{"formula": "decomposition of surface-bound cyclo[C(C(CH₂)₂)CH(O)CHC(C)CHCH] to adsorbed cyclo[C(C(CH)(CH₂))CH(O)CHC(C)CHCH] and adsorbed H over Ru(0001)", "xc": "harmonic transition-state theory on rev-vdW-DF2", "remark": "this method missed its lab check on barriers", "base-10 logarithm of the forward reaction rate constant in s⁻¹ at 200 °C": 4.8, "base-10 logarithm of the forward reaction rate constant in s⁻¹ at 300 °C": 6.3, "base-10 logarithm of the forward reaction rate constant in s⁻¹ at 400 °C": 7.4, "log10 of the reverse rate constant in s⁻¹ at 300 °C, per site at unit coverages": 6.9}
{"formula": "reaction MoCp2* + H* → Mo(Cp)* + CpH* on Mo(321)", "xc": "harmonic transition-state theory on RPBE//rev-vdW-DF2", "remark": "the saddle is only one stage's, and another may be higher; the barrier may be far too high, as the path may not begin at the reactant's lowest pose; DFT didn't follow the whole path; the saddle is mainly another motion than the bond's breaking", "200 °C forward rate constant per site at unit coverages, log10(k/s⁻¹)": -2.7, "300 °C forward rate constant per site at unit coverages, log10(k/s⁻¹)": 0.0, "400 °C forward rate constant per site at unit coverages, log10(k/s⁻¹)": 2.0, "log10 of the reverse rate constant in s⁻¹ at 300 °C, per site at unit coverages": 4.7}
{"formula": "reaction Rh(EtCp)(cod)* + H* → Rh(cod)* + EtCpH* on Rh(211)", "case": "EtCpH: 1-ethylcyclopentadiene, cod: 1,5-cyclooctadiene", "xc": "harmonic transition-state theory on RPBE//rev-vdW-DF2", "remark": "the barrier may be far too high, as the path may not begin at the reactant's lowest pose; only an estimate, as no saddle converged", "200 °C forward rate constant per site at unit coverages, log10(k/s⁻¹)": 2.5, "300 °C forward rate constant per site at unit coverages, log10(k/s⁻¹)": 4.6, "400 °C forward rate constant per site at unit coverages, log10(k/s⁻¹)": 6.2, "log10 of the reverse rate constant in s⁻¹ at 300 °C, per site at unit coverages": -13.6}
{"formula": "dissociation of adsorbed BH₂OC(CH₃)(CHC(CH₃)(O)) into acac* and BH₂* on Ir(211)", "case": "acac: acetylacetonate", "xc": "harmonic transition-state theory on rev-vdW-DF2", "remark": "this method missed its lab check on barriers; a bond is so stretched that an adsorbate may be little more than its pieces; the barrier may be far too high, as the path may not begin at the reactant's lowest pose; the saddle is mainly another motion than the bond's breaking; further bonds break past the saddle", "base-10 logarithm of the forward reaction rate constant in s⁻¹ at 200 °C": 4.5, "base-10 logarithm of the forward reaction rate constant in s⁻¹ at 300 °C": 5.9, "base-10 logarithm of the forward reaction rate constant in s⁻¹ at 400 °C": 6.8}